Calculated properties

GeBi2STe3, nanosheet, uniaxially strained in-plane by +3%, normal to a shortest lattice vector by LDA → strain energy per atom 4.443 meV atom⁻¹, uniaxial stress as force per unit width (positive for tension) 2.386 N/m
K2Ag2SeTe (space group P4mm), +0.8% uniaxial strain along [001] by PBEsol → strain energy per atom 0.142 meV atom⁻¹, uniaxial normal stress (compression negative) 0.225 GPa